Calculated properties

At the HSE06 hybrid DFT level, Ni on Si's site in zinc-blende SiGe (F-43m) (an ordered alloy, charge -2, spin 1, about C3v symmetry, nucleus: Si with 4 Ge at 2.40 to 2.41 Å, 3.87 Å from the atom with the most spin, mean of 6 alike) (remark: the isotropic part lacks core polarization) shows a smallest-magnitude principal value of the ²⁹Si hyperfine tensor of -12.0 MHz, a middle principal silicon-29 HFC value by magnitude of -12.5 MHz and a ²⁹Si HF tensor principal value A$_{ii}$ (largest in magnitude) of -16.1 MHz.

According to HSE06 hybrid DFT, Al$_{\mathrm{Si}}$–Sc$_{\mathrm{Si}}$ in 4H-carborundum (P6$_{3}$mc) (4H polytype, charge -1, spin 1/2, on the hexagonal site of Si and the quasi-cubic site of Si, about Cs symmetry, nucleus: Si with 4 C at 1.87 to 1.89 Å, 4.5 Å from the atom with the most spin, mean of 2 alike) (remark: the isotropic part lacks core polarization) has a smallest-magnitude principal value of the ²⁹Si hyperfine tensor of -4.90 MHz, a middle principal silicon-29 HFC value by magnitude of -5.18 MHz and a ²⁹Si HF tensor principal value A$_{ii}$ (largest in magnitude) of -11.3 MHz.

According to HSE06 hybrid DFT, the Ag$_{\mathrm{Si}}$ defect in β-trisilicon tetranitride (charge -2, spin 1/2, about Cs symmetry, nucleus: Si with 4 N at 1.67 to 1.74 Å, 3.06 Å from the atom with the most spin) (remark: the isotropic part lacks core polarization) has a smallest-magnitude principal value of the ²⁹Si hyperfine tensor of 2.46 MHz, a middle principal silicon-29 HFC value by magnitude of 8.18 MHz and a ²⁹Si HF tensor principal value A$_{ii}$ (largest in magnitude) of 8.60 MHz.

At the HSE06 hybrid DFT level, C$_{\mathrm{Si}}$–Te$_{\mathrm{Si}}$ in elemental silicon-I (charge +1, spin 1/2, about C3v symmetry, nucleus: Si with 4 Si at 2.34 to 2.41 Å, 3.76 Å from the atom with the most spin, mean of 6 alike) (remark: sensitive to the k-mesh; the isotropic part lacks core polarization) shows a smallest-magnitude principal value of the ²⁹Si hyperfine tensor of -6.65 MHz, a middle principal silicon-29 HFC value by magnitude of -7.16 MHz and a ²⁹Si HF tensor principal value A$_{ii}$ (largest in magnitude) of -10.1 MHz.